Computed values

Within PBEsol, strontium gallium vanadium oxide (Sr2GaVO6) in Fm-3m is found to have an electron effective mass of 1.54 electron masses.
yttrium lutetium aluminum oxide (YLuAl2O6) in P-3m1 (+0.8% biaxial strain in the (10-10) plane) was studied in mBJ, where its electron effective mass equals 0.46 electron masses.